Relaxed structures from a DFT study of Sn at the coincidence interface of Ru(0001) with bcc Ta(110)

They can include metastable forms and reference structures, such as a clean host or a free molecule. Learned potentials proposed many of the starting structures, and made any amorphous part.

A periodic cell (Ru83SnTa40), relaxed in r2SCAN with the first 22 atoms held:
124
Lattice="-4.0563 7.0257 0 -6.7605 -7.0257 0 -0.5443 -0.341 24.4468" pbc="T T T"
Ta -5.84 -5.061 20.402
Ta -8.843 -3.606 20.443
Ta -6.482 -2.196 20.449
Ta -9.472 -0.865 20.43
Ta -4.063 -0.865 20.43
Ta -7.08 0.648 20.432
Ta -1.671 0.648 20.432
Ta -4.488 1.965 20.402
Ta -7.491 3.42 20.443
Ta -5.131 4.83 20.449
Ru -6.695 -4.581 22.696
Ru -5.197 -2.349 22.712
Ru -7.977 -2.241 22.729
Ru -2.569 -2.241 22.729
Ru -9.255 0.135 22.736
Ru -3.846 0.135 22.736
Ru -7.994 2.344 22.735
Ru -2.585 2.344 22.735
Ru -5.344 2.445 22.696
Ru -3.846 4.677 22.712
Ru -6.494 -0.021 22.759
Ru -1.085 -0.021 22.759
Ru -6.049 -5.845 0.426
Ru -7.434 -3.508 0.42
Ru -4.72 -3.528 0.413
Ru -8.768 -1.16 0.416
Ru -6.05 -1.194 0.421
Ru -3.36 -1.159 0.414
Ru -7.381 1.157 0.438
Ru -4.697 1.179 0.434
Ru -1.973 1.157 0.438
Ru -6.082 3.52 0.414
Ru -3.369 3.497 0.406
Ru -4.696 5.832 0.419
Ru -6.069 -4.292 2.53
Ru -7.418 -1.961 2.52
Ru -4.704 -1.966 2.528
Ru -2.009 -1.958 2.514
Ru -8.764 0.383 2.523
Ru -6.053 0.376 2.532
Ru -3.353 0.384 2.528
Ru -0.642 0.374 2.526
Ru -7.418 2.723 2.531
Ru -4.718 2.734 2.53
Ru -2.011 2.723 2.531
Ru -3.351 5.063 2.517
Ru -6.071 -5.865 4.664
Ru -7.426 -3.528 4.675
Ru -4.717 -3.524 4.677
Ru -8.774 -1.181 4.673
Ru -6.071 -1.193 4.656
Ru -3.363 -1.194 4.654
Ru -7.434 1.163 4.653
Ru -4.719 1.161 4.678
Ru -2.005 1.16 4.654
Ru -6.078 3.508 4.662
Ru -3.359 3.509 4.658
Ru -4.715 5.843 4.677
Ru -6.105 0.371 6.746
Ru -3.356 0.358 6.749
Ru -6.072 -4.311 6.816
Ru -7.421 -1.975 6.799
Ru -4.718 -1.963 6.811
Ru -2.016 -1.975 6.8
Ru -8.783 0.377 6.812
Ru -0.674 0.384 6.809
Ru -7.43 2.717 6.818
Ru -4.721 2.734 6.759
Ru -2.026 2.716 6.818
Ru -3.366 5.064 6.806
Ru -6.102 -5.892 8.926
Ru -7.43 -3.545 8.915
Ru -4.731 -3.51 8.932
Ru -3.325 -1.258 8.926
Ru -8.764 -1.206 8.905
Ru -6.095 -1.22 8.925
Ru -7.506 1.171 8.947
Ru -2.018 1.173 8.923
Ru -6.103 3.518 8.934
Ru -3.356 3.545 8.93
Ru -4.733 5.844 8.928
Sn -4.759 1.131 9.007
Ru -7.345 -2.067 11.034
Ru -6.052 -4.38 11.076
Ru -4.711 -1.886 11.094
Ru -8.864 0.319 11.05
Ru -0.77 0.438 11.082
Ru -7.478 2.757 11.086
Ru -2.059 2.755 11.078
Ru -5.98 4.984 11.079
Ru -3.345 5.126 11.067
Ru -3.407 0.292 11.197
Ru -4.676 2.671 11.225
Ru -6.3 0.38 11.263
Ta -7.37 -4.252 13.351
Ta -4.951 -2.93 13.368
Ta -7.958 -1.394 13.354
Ta -2.571 -1.41 13.409
Ta -10.801 -0.107 13.388
Ta -8.402 1.361 13.377
Ta -2.956 1.374 13.415
Ta -6.029 2.764 13.391
Ta -3.597 4.112 13.38
Ta -5.357 -0.086 13.455
Ta -5.892 -4.969 15.732
Ta -8.849 -3.593 15.729
Ta -6.441 -2.172 15.732
Ta -9.402 -0.773 15.724
Ta -7.504 3.435 15.742
Ta -3.985 -0.772 15.761
Ta -6.96 0.627 15.768
Ta -1.531 0.617 15.763
Ta -4.538 2.053 15.759
Ta -5.084 4.848 15.753
Ta -7.373 -4.307 18.052
Ta -4.968 -2.889 18.074
Ta -7.927 -1.506 18.069
Ta -2.515 -1.509 18.084
Ta -10.916 -0.08 18.071
Ta -5.511 -0.08 18.081
Ta -8.469 1.323 18.078
Ta -3.058 1.321 18.084
Ta -6.023 2.718 18.064
Ta -3.612 4.139 18.076

A slab (Ru83SnTa40), relaxed in r2SCAN with the first 22 atoms held:
124
Lattice="-4.0563 7.0257 0 -6.7605 -7.0257 0 0 0 34.99" pbc="T T F"
Ta -5.84 -5.061 13.443
Ta -4.488 1.965 13.443
Ta -6.482 -2.196 13.49
Ta -9.472 -0.865 13.47
Ta -4.063 -0.865 13.47
Ta -7.08 0.648 13.472
Ta -1.671 0.648 13.472
Ta -7.491 3.42 13.483
Ta -2.083 3.42 13.483
Ta -5.131 4.83 13.49
Ru -6.695 -4.581 15.737
Ru -5.344 2.445 15.737
Ru -5.197 -2.349 15.753
Ru -7.977 -2.241 15.77
Ru -2.569 -2.241 15.77
Ru -6.494 -0.021 15.8
Ru -1.085 -0.021 15.8
Ru -9.255 0.135 15.776
Ru -3.846 0.135 15.776
Ru -7.994 2.344 15.776
Ru -2.585 2.344 15.776
Ru -3.846 4.677 15.753
Ta -7.412 -4.318 6.499
Ta -4.973 -2.914 6.499
Ta -7.948 -1.504 6.504
Ta -2.54 -1.505 6.504
Ta -5.511 -0.103 6.499
Ta -0.103 -0.103 6.499
Ta -8.49 1.304 6.502
Ta -3.081 1.304 6.502
Ta -6.059 2.708 6.499
Ta -3.621 4.112 6.499
Ta -5.919 -5.017 8.765
Ta -3.484 -3.613 8.759
Ta -6.462 -2.21 8.765
Ta -9.439 -0.805 8.764
Ta -4.031 -0.806 8.765
Ta -7.001 0.598 8.765
Ta -1.593 0.598 8.765
Ta -4.566 2.008 8.765
Ta -2.132 3.412 8.759
Ta -5.109 4.815 8.765
Ta -7.392 -4.325 11.09
Ta -4.983 -2.901 11.107
Ta -7.942 -1.517 11.108
Ta -2.534 -1.518 11.109
Ta -5.527 -0.097 11.109
Ta -0.119 -0.098 11.108
Ta -8.489 1.305 11.111
Ta -3.08 1.304 11.11
Ta -6.04 2.7 11.09
Ta -3.631 4.124 11.107
Ru -6.586 -6.183 17.917
Ru -5.257 -3.867 17.906
Ru -7.971 -3.844 17.907
Ru -9.304 -1.497 17.911
Ru -6.585 -1.531 17.917
Ru -3.895 -1.497 17.913
Ru -7.917 0.819 17.934
Ru -5.235 0.843 17.916
Ru -2.507 0.82 17.928
Ru -6.617 3.183 17.915
Ru -3.904 3.157 17.9
Ru -5.233 5.494 17.917
Ru -6.603 -4.628 20.019
Ru -7.951 -2.292 20.014
Ru -5.238 -2.297 20.014
Ru -2.542 -2.291 20.013
Ru -9.295 0.049 20.027
Ru -6.585 0.042 20.028
Ru -1.175 0.043 20.023
Ru -3.886 0.052 20.019
Ru -7.95 2.388 20.02
Ru -5.248 2.398 20.019
Ru -2.541 2.389 20.035
Ru -3.884 4.728 20.013
Ru -6.593 -6.196 22.169
Ru -7.949 -3.857 22.161
Ru -5.243 -3.854 22.159
Ru -9.299 -1.513 22.172
Ru -6.594 -1.513 22.155
Ru -3.892 -1.513 22.157
Ru -7.945 0.827 22.159
Ru -5.24 0.829 22.167
Ru -2.536 0.829 22.156
Ru -6.595 3.171 22.159
Ru -3.889 3.171 22.16
Ru -5.24 5.512 22.153
Ru -6.595 -4.634 24.304
Ru -7.945 -2.295 24.303
Ru -5.243 -2.294 24.301
Ru -2.537 -2.294 24.304
Ru -9.303 0.044 24.315
Ru -6.59 0.049 24.307
Ru -3.889 0.048 24.298
Ru -1.186 0.046 24.299
Ru -7.947 2.393 24.299
Ru -5.242 2.391 24.301
Ru -2.538 2.392 24.322
Ru -3.892 4.734 24.299
Ru -6.597 -6.192 26.445
Ru -7.951 -3.86 26.415
Ru -5.239 -3.856 26.435
Ru -9.296 -1.519 26.447
Ru -6.594 -1.512 26.435
Ru -3.891 -1.51 26.433
Ru -7.947 0.827 26.432
Ru -5.241 0.834 26.443
Ru -2.538 0.835 26.407
Ru -6.596 3.168 26.436
Ru -3.886 3.166 26.408
Ru -5.243 5.512 26.438
Ru -6.521 -4.639 28.505
Ru -5.236 -2.263 28.474
Ru -2.542 -2.291 28.474
Ru -7.907 -2.228 28.503
Ru -9.301 0.045 28.495
Ru -6.601 0.027 28.483
Ru -3.935 -0.012 28.501
Ru -1.133 -0.02 28.5
Ru -7.947 2.382 28.475
Ru -5.306 2.395 28.502
Ru -3.934 4.803 28.501
Sn -2.535 2.39 28.948

A slab (Ru84SnTa40), relaxed in r2SCAN with the first 22 atoms held:
125
Lattice="-4.0563 7.0257 0 -6.7605 -7.0257 0 0 0 34.99" pbc="T T F"
Ta -5.84 -5.061 13.443
Ta -4.488 1.965 13.443
Ta -6.482 -2.196 13.49
Ta -9.472 -0.865 13.47
Ta -4.063 -0.865 13.47
Ta -7.08 0.648 13.472
Ta -1.671 0.648 13.472
Ta -7.491 3.42 13.483
Ta -2.083 3.42 13.483
Ta -5.131 4.83 13.49
Ru -6.695 -4.581 15.737
Ru -5.344 2.445 15.737
Ru -5.197 -2.349 15.753
Ru -7.977 -2.241 15.77
Ru -2.569 -2.241 15.77
Ru -6.494 -0.021 15.8
Ru -1.085 -0.021 15.8
Ru -9.255 0.135 15.776
Ru -3.846 0.135 15.776
Ru -7.994 2.344 15.776
Ru -2.585 2.344 15.776
Ru -3.846 4.677 15.753
Ta -7.411 -4.32 6.499
Ta -4.974 -2.915 6.498
Ta -7.949 -1.506 6.504
Ta -2.54 -1.506 6.504
Ta -5.511 -0.104 6.498
Ta -0.103 -0.104 6.498
Ta -8.49 1.303 6.502
Ta -3.082 1.303 6.501
Ta -6.06 2.706 6.499
Ta -3.621 4.111 6.498
Ta -5.918 -5.018 8.765
Ta -3.484 -3.614 8.759
Ta -6.462 -2.211 8.764
Ta -9.44 -0.806 8.764
Ta -4.031 -0.806 8.764
Ta -7.002 0.597 8.765
Ta -1.593 0.597 8.764
Ta -4.566 2.008 8.765
Ta -2.132 3.412 8.759
Ta -5.11 4.814 8.764
Ta -7.392 -4.326 11.09
Ta -4.983 -2.902 11.107
Ta -7.943 -1.519 11.108
Ta -2.534 -1.519 11.108
Ta -5.527 -0.098 11.108
Ta -0.119 -0.098 11.108
Ta -8.488 1.304 11.11
Ta -3.08 1.304 11.11
Ta -6.04 2.7 11.09
Ta -3.631 4.123 11.107
Ru -6.587 -6.182 17.916
Ru -5.257 -3.866 17.904
Ru -7.969 -3.842 17.913
Ru -9.303 -1.495 17.91
Ru -6.586 -1.531 17.912
Ru -3.895 -1.496 17.91
Ru -7.916 0.821 17.933
Ru -5.234 0.844 17.916
Ru -2.508 0.821 17.933
Ru -6.618 3.184 17.913
Ru -3.905 3.16 17.904
Ru -5.233 5.495 17.915
Ru -6.601 -4.624 20.021
Ru -7.948 -2.289 20.02
Ru -5.238 -2.296 20.018
Ru -2.541 -2.29 20.017
Ru -6.585 0.044 20.028
Ru -1.177 0.044 20.026
Ru -9.293 0.053 20.021
Ru -3.886 0.053 20.021
Ru -7.949 2.392 20.02
Ru -5.25 2.401 20.021
Ru -2.542 2.392 20.02
Ru -3.885 4.73 20.016
Ru -6.592 -6.193 22.156
Ru -7.946 -3.852 22.162
Ru -5.244 -3.851 22.162
Ru -9.298 -1.508 22.159
Ru -6.592 -1.512 22.157
Ru -3.891 -1.509 22.16
Ru -7.945 0.829 22.159
Ru -5.239 0.832 22.158
Ru -2.537 0.831 22.157
Ru -6.595 3.173 22.159
Ru -3.891 3.175 22.16
Ru -5.24 5.514 22.154
Ru -6.595 -4.633 24.3
Ru -7.941 -2.288 24.311
Ru -5.244 -2.288 24.31
Ru -2.534 -2.291 24.305
Ru -6.594 0.049 24.31
Ru -9.298 0.052 24.3
Ru -3.888 0.052 24.302
Ru -1.185 0.053 24.3
Ru -7.945 2.395 24.304
Ru -5.241 2.396 24.308
Ru -2.538 2.393 24.303
Ru -3.891 4.735 24.305
Ru -6.6 -6.196 26.446
Ru -7.944 -3.859 26.433
Ru -5.245 -3.855 26.432
Ru -9.301 -1.501 26.431
Ru -3.886 -1.505 26.43
Ru -7.949 0.833 26.434
Ru -5.237 0.833 26.432
Ru -2.534 0.832 26.445
Ru -6.595 3.175 26.436
Ru -3.888 3.177 26.44
Ru -5.24 5.52 26.443
Ru -6.594 -1.51 26.451
Ru -6.593 -4.635 28.484
Ru -8.016 -2.328 28.506
Ru -5.179 -2.319 28.506
Ru -2.55 -2.293 28.483
Ru -3.889 0.049 28.485
Ru -1.19 0.045 28.487
Ru -9.303 0.055 28.485
Ru -6.588 0.118 28.507
Ru -7.941 2.396 28.484
Ru -5.249 2.393 28.479
Ru -2.538 2.399 28.486
Ru -3.874 4.745 28.487
Sn -6.601 -1.523 30.651

A slab (Ru84SnTa40), relaxed in r2SCAN with the first 22 atoms held:
125
Lattice="-4.0563 7.0257 0 -6.7605 -7.0257 0 0 0 34.99" pbc="T T F"
Ta -5.84 -5.061 13.443
Ta -4.488 1.965 13.443
Ta -6.482 -2.196 13.49
Ta -9.472 -0.865 13.47
Ta -4.063 -0.865 13.47
Ta -7.08 0.648 13.472
Ta -1.671 0.648 13.472
Ta -7.491 3.42 13.483
Ta -2.083 3.42 13.483
Ta -5.131 4.83 13.49
Ru -6.695 -4.581 15.737
Ru -5.344 2.445 15.737
Ru -5.197 -2.349 15.753
Ru -7.977 -2.241 15.77
Ru -2.569 -2.241 15.77
Ru -6.494 -0.021 15.8
Ru -1.085 -0.021 15.8
Ru -9.255 0.135 15.776
Ru -3.846 0.135 15.776
Ru -7.994 2.344 15.776
Ru -2.585 2.344 15.776
Ru -3.846 4.677 15.753
Sn -5.916 -5.015 4.252
Ta -7.476 -4.282 6.495
Ta -4.989 -2.936 6.455
Ta -7.948 -1.508 6.488
Ta -2.539 -1.503 6.474
Ta -5.498 -0.086 6.487
Ta -0.088 -0.076 6.455
Ta -8.427 1.265 6.503
Ta -3.1 1.29 6.492
Ta -6.042 2.723 6.488
Ta -3.637 4.095 6.487
Ta -5.919 -5.017 8.746
Ta -3.479 -3.606 8.75
Ta -6.455 -2.205 8.764
Ta -9.446 -0.811 8.764
Ta -4.027 -0.809 8.751
Ta -6.993 0.59 8.778
Ta -1.598 0.59 8.756
Ta -4.567 2.008 8.774
Ta -2.142 3.419 8.77
Ta -5.113 4.819 8.75
Ta -7.388 -4.327 11.09
Ta -4.984 -2.906 11.105
Ta -7.942 -1.518 11.113
Ta -2.535 -1.52 11.104
Ta -5.521 -0.104 11.109
Ta -0.119 -0.093 11.105
Ta -8.492 1.306 11.112
Ta -3.08 1.309 11.113
Ta -6.041 2.696 11.092
Ta -3.639 4.132 11.108
Ru -6.587 -6.182 17.916
Ru -5.257 -3.865 17.904
Ru -7.969 -3.842 17.912
Ru -9.304 -1.496 17.91
Ru -6.586 -1.531 17.915
Ru -3.895 -1.495 17.91
Ru -7.917 0.821 17.934
Ru -5.235 0.844 17.915
Ru -2.509 0.821 17.933
Ru -6.617 3.184 17.912
Ru -3.905 3.16 17.904
Ru -5.234 5.495 17.915
Ru -6.601 -4.624 20.021
Ru -7.949 -2.289 20.017
Ru -5.237 -2.296 20.015
Ru -2.541 -2.289 20.017
Ru -6.585 0.045 20.026
Ru -1.177 0.045 20.026
Ru -9.294 0.053 20.022
Ru -3.886 0.053 20.022
Ru -7.949 2.392 20.019
Ru -5.249 2.401 20.021
Ru -2.541 2.392 20.019
Ru -3.885 4.73 20.015
Ru -6.592 -6.193 22.156
Ru -7.947 -3.853 22.162
Ru -5.243 -3.852 22.161
Ru -9.299 -1.509 22.158
Ru -6.592 -1.511 22.156
Ru -3.89 -1.509 22.158
Ru -7.945 0.831 22.157
Ru -5.24 0.833 22.156
Ru -2.536 0.831 22.157
Ru -6.594 3.173 22.162
Ru -3.891 3.174 22.161
Ru -5.24 5.514 22.156
Ru -6.594 -4.632 24.305
Ru -7.945 -2.29 24.303
Ru -5.241 -2.289 24.303
Ru -2.537 -2.29 24.303
Ru -9.297 0.052 24.304
Ru -6.593 0.052 24.304
Ru -3.888 0.052 24.304
Ru -1.185 0.052 24.304
Ru -7.946 2.394 24.304
Ru -5.242 2.394 24.305
Ru -2.537 2.394 24.304
Ru -3.889 4.736 24.303
Ru -6.594 -6.193 26.436
Ru -7.946 -3.852 26.439
Ru -5.242 -3.852 26.437
Ru -9.298 -1.509 26.439
Ru -6.593 -1.51 26.439
Ru -3.889 -1.509 26.439
Ru -7.946 0.832 26.439
Ru -5.242 0.833 26.436
Ru -2.538 0.832 26.439
Ru -6.594 3.174 26.439
Ru -3.89 3.174 26.437
Ru -5.241 5.516 26.439
Ru -6.594 -4.632 28.482
Ru -7.946 -2.29 28.482
Ru -5.242 -2.29 28.482
Ru -2.538 -2.29 28.482
Ru -9.3 0.051 28.482
Ru -6.595 0.05 28.482
Ru -3.892 0.051 28.482
Ru -1.187 0.05 28.482
Ru -7.946 2.393 28.482
Ru -5.242 2.394 28.482
Ru -2.538 2.393 28.482
Ru -3.89 4.736 28.482
